First-principles data

Formula & Symmetry & System & Method & Remark & Result \\
\hline
titania & P42/mnm, no. 136 & rutile type, tensile loading in the [100] direction, transverse and shear stresses relaxed & r²SCAN & past the first instability in r2SCAN & stored elastic energy at 32.5% elongation 425.6 meV per atom; stored elastic energy at 35% elongation 470.7 meV per atom \\
Ge & P63/mmc & hexagonal-diamond structure, in tension along [10-10], other stresses relaxed & r²SCAN & - & stored elastic energy at 1% elongation 1.0 meV per atom; stored elastic energy at 2.5% elongation 6.2 meV per atom; stored elastic energy at 5% elongation 23.6 meV per atom; stored elastic energy at 7.5% elongation 50.6 meV per atom; stored elastic energy at 10% elongation 85.7 meV per atom; stored elastic energy at 12.5% elongation 126.6 meV per atom \\
zirconium & P63/mmc, no. 194 & shear plane (0001), shear direction [1-100], remaining stresses zero & r²SCAN & - & strain energy at 17.5% shear strain 61.0 meV per atom; strain energy at 19.2% shear strain 70.7 meV per atom; strain energy at 21% shear strain 79.8 meV per atom \\
indium(III) arsenide & F-43m, no. 216 & under [210] uniaxial tensile stress & r²SCAN & - & stored elastic energy at 15% elongation 114.9 meV per atom; stored elastic energy at 17.5% elongation 150.4 meV per atom; stored elastic energy at 20% elongation 188.1 meV per atom; stored elastic energy at 22.5% elongation 226.7 meV per atom; stored elastic energy at 24% elongation 250.3 meV per atom; stored elastic energy at 25% elongation 264.8 meV per atom \\
gold & Fm-3m, no. 225 & shear plane (111), shear direction [1-10], remaining stresses zero & r²SCAN & - & strain energy at 1.4% shear strain 0.1 meV per atom; strain energy at 3.5% shear strain 0.8 meV per atom; strain energy at 5.2% shear strain 1.7 meV per atom; strain energy at 6.1% shear strain 2.3 meV per atom; strain energy at 7% shear strain 2.9 meV per atom; strain energy at 8.3% shear strain 3.8 meV per atom \\
HfSi2 & Cmcm & C49 structure, axes c < a < b, in tension along [010], other stresses relaxed & r²SCAN & - & stored elastic energy at 15% elongation 141.8 meV per atom; stored elastic energy at 17.5% elongation 183.6 meV per atom; stored elastic energy at 20% elongation 227.1 meV per atom; stored elastic energy at 22.5% elongation 270.9 meV per atom; stored elastic energy at 25% elongation 313.3 meV per atom; stored elastic energy at 27.5% elongation 355.6 meV per atom \\
PtSi & Pnma & MnP-type structure, axes b < a < c, in shear on (010) along [100], other stresses relaxed & r²SCAN & in r2SCAN the structure is unstable, or nearly so, even before it's strained & strain energy at 1.4% shear strain 0.5 meV per atom; strain energy at 3.5% shear strain 3.0 meV per atom; strain energy at 7% shear strain 11.4 meV per atom; strain energy at 10.5% shear strain 23.6 meV per atom; strain energy at 14% shear strain 38.0 meV per atom; strain energy at 17.5% shear strain 53.7 meV per atom \\
beryllium telluride & F-43m, no. 216 & shear plane (111), shear direction [11-2], remaining stresses zero & r²SCAN & - & strain energy at 21% shear strain 89.8 meV per atom; strain energy at 24.5% shear strain 117.3 meV per atom; strain energy at 28% shear strain 146.9 meV per atom; strain energy at 31.5% shear strain 178.2 meV per atom; strain energy at 35% shear strain 211.1 meV per atom; strain energy at 38.5% shear strain 245.1 meV per atom \\